Simulation summary

CsCl-type AlCo was studied in WC, where its N(E) within ~0.4 eV of E_F equals 0.513 states/eV per atom.
Within r2SCAN, a substitutional oxygen impurity at the boron site in AlB2-type YB2 (1 in 16) is found to have a N(E) within ~0.4 eV of E_F of 0.257 states/eV per atom.